Srᵢ in monoclinic SrB₂S₄ in P2₁/c, No. 14 was studied in HSE06 (remark: further charges may be stable), where its (2+/+) double donor level above the valence band equals 2.53 eV, its (2+/+) double donor level below the conduction band equals 1.29 eV, its (+/0) donor level above the valence band equals 3.32 eV and its (+/0) donor level below the conduction band equals 0.51 eV.